According to r2SCAN, La5Sn2Bi2 [Cmce, #64] has a bulk modulus B of 48 GPa.

According to r2SCAN, LaOsGe3 [I4mm] has a bulk modulus B of 108 GPa.

At the r2SCAN level, Cu2Sb-type MnAlGe [P4/nmm, #129] shows a bulk modulus B of 110 GPa.

According to r2SCAN, Mg2ZnAl3 [R-3m, #166] has a bulk modulus B of 69 GPa.

At the r2SCAN level, monoclinic BiCrO3 shows a bulk modulus B of 142 GPa.

At the r2SCAN level, ordered Sc2Te2.5Se0.5 [C2/m, #12] shows a bulk modulus B of 39 GPa.

According to r2SCAN, DyFe4B [P6/mmm] has a bulk modulus B of 153 GPa.

At the PBEsol level, Y4Pd3Al16 [P4/mmm] shows a bulk modulus B of 97 GPa.